First-principles data

Formula; Symmetry; Case; Method; Density of states within about 0.2 eV of the Fermi energy [states/eV per atom]; Elastic strain energy [meV atom⁻¹]; Uniaxial stress σ (positive in tension) [GPa]
Ba₂Ru₂N₃F₃; Fmm2; ε_[100] = +1.6%, uniaxial; DFT (PBE); 0.188; 0.776; 0.772